Simulation summary

Compound, Symmetry, Method, Result
TbTmO₂(OH)₂, "Pm, no. 6", DFT-r2SCAN, "mh* along a 0.92 m_0; b-axis hole mass mh,b 1.4 m_0; mh* (⊥ ab plane) 14 m_0"
VPO₄, "Pnma, no. 62", r2SCAN+U, "effective mass of holes in the c direction 33 m_0; b-axis hole mass mh,b 36 m_0"
Li2PbMgO4, I-4m2, DFT-r2SCAN, effective hole mass parallel to the ab plane 2.1 m_0; effective mass of holes in the c direction 2.2 m_0
HgInSI, "P3m1, no. 156", r2SCAN+rVV10, effective hole mass parallel to the ab plane 2.5 m_0; effective mass of holes in the c direction 0.28 m_0
Rb2Th(SH)2S2, C2/m, r2SCAN+rVV10, "b-axis hole mass mh,b 0.80 m_0; m* of holes at 4° from the a-axis 5.0 m_0; hole effective mass at 4 degrees from the direction perpendicular to the ab plane 27 m_0"
MgCuAs, "Pnma, no. 62", DFT-r2SCAN, "b-axis hole mass mh,b 0.077 m_0; mh* along a 1.6 m_0; effective mass of holes in the c direction 2.3 m_0"
Bi₃O₄F, "C2, no. 5", DFT-r2SCAN, "effective mass of holes in the c direction 1.3 m_0; b-axis hole mass mh,b 3.6 m_0; hole effective mass perpendicular to the bc plane 17 m_0"
ordered Mg₀.₈₇₅Cd₀.₀₆₂₅Zn₀.₀₆₂₅O, "Pmmm, no. 47", DFT-r2SCAN, "mh* along a 0.49 m_0; b-axis hole mass mh,b 0.52 m_0"